Calculated properties

Within HSE06@PBE, monoclinic BeCd₄Zn₃Te₈ [Pm] is found to have a computed bandgap of 1.97 eV. orthorhombic Pb₃ZrTi₂O₉ [Cmmm] was studied in GGA-PBE, where its computed bandgap equals 1.98 eV. Within PBEsol+SOC, hcp Y [P63/mmc] is found to have a computed bandgap of 0.00 eV. As measured, it has a band gap of 0 eV (α, a metal, no gap). monoclinic AgGaSeTe [Cc] (+1.2% biaxial strain parallel to (001)) was studied in HSE06@PBE, where its computed bandgap equals 1.12 eV.